Computed values

| Formula | Case | Theory | Remark | ²H QCC (C_Q) [MHz] | Electric field gradient asymmetry parameter |
|---|---|---|---|---|---|
| InGaZnO4 (amorphous, low density, 4.75 g/cm³) | H atom (neighbours Ga at 1.57 Å (which has 3 O), Zn at 2.08 Å (4 O); nearest O at 2.43 and 2.77 Å) at an O vacancy holding one H (charge -1; as H on metal; the missing O was bonded to 2 In, 1 Ga and 1 Zn; nearest metals Zn at 2.1 Å, Ga at 2.2 Å, In at 2.6 Å, Ga at 3.2 Å and In at 3.2 Å) | r²SCAN | such values missed their lab check, which had only other elements; a learned potential made the glass; it may ionize in a larger cell; metals trap two of the electrons, and in HSE06 such forms are almost never as stable as charge +1; includes a lasting rearrangement of the glass | 0.081 | 0.11 |